First-principles data

cassiterite (tin dioxide), Ta-vacancy pair (Ta$_{\mathrm{Sn}}$–V$_{\mathrm{Sn}}$), charge -2, spin 1/2, about C1 symmetry, nucleus: O with 2 Sn at 2.07 to 2.10 Å, with the most spin by DD-PBE0 on HSE06 geometries -> isotropic hyperfine parameter a for ¹⁷O -49.8 MHz, anisotropic part b of the ¹⁷O hyperfine interaction (A∥ = a$_{iso}$ + 2b) -134 MHz, ¹⁷O quadrupolar coupling constant C$_{Q}$ -14.3 MHz, net spin within the atom's Voronoi cell 0.913 electrons
monoclinic HfO2 in P21/c, Br on O's site, charge +2, spin 1/2, on the O site with 3 Hf at a mean 2.08 Å, about C1 symmetry, nucleus: O with 3 Hf at 2.04 to 2.15 Å, 2.64 Å from the atom with the most spin by PBEsol on HSE06 geometries (remark: this charge is never the stable one) -> isotropic hyperfine parameter a for ¹⁷O -5.75 MHz, anisotropic part b of the ¹⁷O hyperfine interaction (A∥ = a$_{iso}$ + 2b) -7.31 MHz, ¹⁷O quadrupolar coupling constant C$_{Q}$ -0.73 MHz, net spin within the atom's Voronoi cell 0.046 electrons
α-alumina in R$\bar{3}$c, Co substituting for Al (Co$_{\mathrm{Al}}$), charge -1, spin 3/2, about C3 symmetry, nucleus: O with 3 Al at 1.81 to 1.93 Å and 1 Co at 2.14 Å, 2.14 Å from the atom with the most spin, mean of 3 alike by PBEsol on HSE06 geometries -> isotropic hyperfine parameter a for ¹⁷O -13.2 MHz, anisotropic part b of the ¹⁷O hyperfine interaction (A∥ = a$_{iso}$ + 2b) -3.64 MHz, ¹⁷O quadrupolar coupling constant C$_{Q}$ 2.15 MHz, net spin within the atom's Voronoi cell 0.060 electrons
monoclinic zirconia in P2$_{1}$/c, Hf-Si pair (Hf$_{\mathrm{Zr}}$–Si$_{\mathrm{Zr}}$), charge -1, spin 1/2, about C1 symmetry, nucleus: O with 1 Si at 1.66 Å, 1 Hf at 2.12 Å and 1 Zr at 2.22 Å, 1.66 Å from the atom with the most spin by r²SCAN on HSE06 geometries (remark: in a test radical the isotropic part was over 25% off the all-electron value) -> isotropic hyperfine parameter a for ¹⁷O -63.9 MHz, anisotropic part b of the ¹⁷O hyperfine interaction (A∥ = a$_{iso}$ + 2b) -8.59 MHz
HfZrO$_{4}$ (HZO) in Pc, Mn substituting for Hf (Mn$_{\mathrm{Hf}}$), polar orthorhombic phase, Hf and Zr in alternate (001) planes, charge 0, spin 3/2, about C1 symmetry, nucleus: O with 1 Mn at 2.00 Å, 1 Hf at 2.13 Å and 2 Zr at 2.13 to 2.31 Å, 2.0 Å from the atom with the most spin by HSE06 -> isotropic hyperfine parameter a for ¹⁷O 0.85 MHz, anisotropic part b of the ¹⁷O hyperfine interaction (A∥ = a$_{iso}$ + 2b) 2.52 MHz, ¹⁷O quadrupolar coupling constant C$_{Q}$ -2.83 MHz, asymmetry parameter of the electric-field-gradient (EFG) tensor 0.44, net spin within the atom's Voronoi cell -0.034 electrons, s-projected spin magnetization within the atom's PAW sphere -0.001 electrons
InGaZnO$_{4}$ (IGZO) in P2/m, N-N pair (N$_{\mathrm{O}}$–N$_{\mathrm{O}}$), Ga and Zn ordered in rows, charge +2, spin 1, on the O site with 2 Ga and 2 Zn at a mean 1.99 Å and the O site with 3 In and 1 Zn at a mean 2.12 Å, about C1 symmetry, nucleus: O with 2 Ga at 1.85 to 2.13 Å and 2 Zn at 2.03 to 2.04 Å, 4.04 Å from the atom with the most spin by PBEsol on HSE06 geometries (remark: the ground state is unsure) -> isotropic hyperfine parameter a for ¹⁷O -4.53 MHz, anisotropic part b of the ¹⁷O hyperfine interaction (A∥ = a$_{iso}$ + 2b) -1.11 MHz, ¹⁷O quadrupolar coupling constant C$_{Q}$ -2.64 MHz, net spin within the atom's Voronoi cell 0.018 electrons
alpha-quartz silica in P3$_{2}$21, Ga-K pair (Ga$_{\mathrm{Si}}$–K$_{\mathrm{i}}$), charge +1, spin 1/2, about C1 symmetry, nucleus: O with 1 Si at 1.62 Å, 1 Ga at 1.81 Å and 1 K at 2.77 Å, 2.47 Å from the atom with the most spin by PBEsol on HSE06 geometries (remark: HSE06, which gave the structure, may spread the hole too far) -> isotropic hyperfine parameter a for ¹⁷O -14.5 MHz, anisotropic part b of the ¹⁷O hyperfine interaction (A∥ = a$_{iso}$ + 2b) -39.9 MHz, net spin within the atom's Voronoi cell 0.253 electrons
MgO (magnesium oxide) in Fm$\bar{3}$m, Li-vacancy pair (Li$_{\mathrm{Mg}}$–V$_{\mathrm{Mg}}$), charge -1, spin 1, about C2v symmetry, nucleus: O with 4 Mg at 2.10 to 2.20 Å and 1 Li at 2.22 Å, with the most spin, mean of 2 alike by r²SCAN on HSE06 geometries (remark: in a test radical the isotropic part was over 25% off the all-electron value) -> isotropic hyperfine parameter a for ¹⁷O -42.9 MHz, anisotropic part b of the ¹⁷O hyperfine interaction (A∥ = a$_{iso}$ + 2b) -51.2 MHz
rutile (titanium dioxide), Co substituting for Ti (Co$_{\mathrm{Ti}}$), charge +2, spin 3/2, about Cs symmetry, nucleus: O with 3 Ti at 1.87 to 2.14 Å, 2.72 Å from the atom with the most spin by HSE06 (remark: a lower, rearranged state exists) -> isotropic hyperfine parameter a for ¹⁷O -3.64 MHz, anisotropic part b of the ¹⁷O hyperfine interaction (A∥ = a$_{iso}$ + 2b) 1.62 MHz, ¹⁷O quadrupolar coupling constant C$_{Q}$ -1.96 MHz, asymmetry parameter of the electric-field-gradient (EFG) tensor 0.67, net spin within the atom's Voronoi cell 0.051 electrons, s-projected spin magnetization within the atom's PAW sphere 0.002 electrons
β-Ga2O3 in C2/m, C on O's site next to Fe on Ga's site, charge +1, spin 2, on the Ga site with 6 O at a mean 2.00 Å and the O site with 3 Ga at a mean 1.87 Å, about Cs symmetry, nucleus: O with 3 Ga at 1.83 to 2.08 Å and 1 Fe at 2.10 Å, 2.1 Å from the atom with the most spin, mean of 2 alike by r²SCAN on HSE06 geometries (remark: may be spin-contaminated; in a test radical the isotropic part was over 25% off the all-electron value) -> isotropic hyperfine parameter a for ¹⁷O -11.1 MHz, anisotropic part b of the ¹⁷O hyperfine interaction (A∥ = a$_{iso}$ + 2b) -2.35 MHz
Si$_{2}$N$_{2}$O (disilicon dinitride oxide) in Cmc2$_{1}$, Mn substituting for Si (Mn$_{\mathrm{Si}}$), charge -2, spin 5/2, about C1 symmetry, nucleus: O with 1 Si at 1.56 Å and 1 Mn at 1.92 Å, 1.92 Å from the atom with the most spin by HSE06 -> isotropic hyperfine parameter a for ¹⁷O -5.61 MHz, anisotropic part b of the ¹⁷O hyperfine interaction (A∥ = a$_{iso}$ + 2b) -0.66 MHz, ¹⁷O quadrupolar coupling constant C$_{Q}$ -2.18 MHz, asymmetry parameter of the electric-field-gradient (EFG) tensor 0.29, net spin within the atom's Voronoi cell 0.094 electrons, s-projected spin magnetization within the atom's PAW sphere 0.003 electrons
cubic yttrium oxide in Ia$\bar{3}$, Al-H pair (Al$_{\mathrm{Y}}$–H$_{\mathrm{i}}$), charge +2, spin 1/2, on the Y site with 6 O at a mean 2.28 Å, about C1 symmetry, nucleus: O with 3 Y at 2.25 to 2.35 Å, with the most spin by HSE06 -> isotropic hyperfine parameter a for ¹⁷O -42.5 MHz, anisotropic part b of the ¹⁷O hyperfine interaction (A∥ = a$_{iso}$ + 2b) -123 MHz, ¹⁷O quadrupolar coupling constant C$_{Q}$ -14.8 MHz, asymmetry parameter of the electric-field-gradient (EFG) tensor 0.08, net spin within the atom's Voronoi cell 0.841 electrons, s-projected spin magnetization within the atom's PAW sphere 0.011 electrons
wurtzite zinc oxide, Li-S pair (Li$_{\mathrm{Zn}}$–S$_{\mathrm{O}}$), charge 0, spin 1/2, about Cs symmetry, nucleus: O with 4 Zn at 1.95 to 1.99 Å, 3.34 Å from the atom with the most spin, mean of 2 alike by DD-PBE0 on HSE06 geometries (remark: this charge is never the stable one) -> isotropic hyperfine parameter a for ¹⁷O -5.76 MHz, anisotropic part b of the ¹⁷O hyperfine interaction (A∥ = a$_{iso}$ + 2b) -6.62 MHz, ¹⁷O quadrupolar coupling constant C$_{Q}$ -0.69 MHz, net spin within the atom's Voronoi cell 0.038 electrons
HfSiO$_{4}$ (hafnium silicate) in I4$_{1}$/amd, Mn substituting for Hf (Mn$_{\mathrm{Hf}}$), charge +1, spin 2, about Cs symmetry, nucleus: O with 1 Si at 1.57 Å and 1 Hf at 2.07 Å, 2.74 Å from the atom with the most spin by r²SCAN on HSE06 geometries (remark: the ground state is unsure; in a test radical the isotropic part was over 25% off the all-electron value) -> isotropic hyperfine parameter a for ¹⁷O -7.67 MHz, anisotropic part b of the ¹⁷O hyperfine interaction (A∥ = a$_{iso}$ + 2b) -6.77 MHz
rutile GeO2 in P42/mnm, Zn on Ge's site, charge 0, spin 1, about Cs symmetry, nucleus: O with 2 Ge at 1.82 to 1.87 Å and 1 Zn at 1.94 Å, 2.52 Å from the atom with the most spin by DD-PBE0 on HSE06 geometries -> isotropic hyperfine parameter a for ¹⁷O -15.1 MHz, anisotropic part b of the ¹⁷O hyperfine interaction (A∥ = a$_{iso}$ + 2b) -11.9 MHz, ¹⁷O quadrupolar coupling constant C$_{Q}$ 8.59 MHz, net spin within the atom's Voronoi cell 0.144 electrons
tetragonal SrTiO3 in I4/mcm, Ir on Ti's site, charge 0, spin 1/2, about C1 symmetry, nucleus: O with 2 Ti at 1.89 to 2.03 Å and 2 Sr at 2.67 to 2.69 Å, 4.26 Å from the atom with the most spin by r²SCAN on HSE06 geometries (remark: some of the distortion may be the host's own; in a test radical the isotropic part was over 25% off the all-electron value) -> isotropic hyperfine parameter a for ¹⁷O -1.83 MHz, anisotropic part b of the ¹⁷O hyperfine interaction (A∥ = a$_{iso}$ + 2b) -1.65 MHz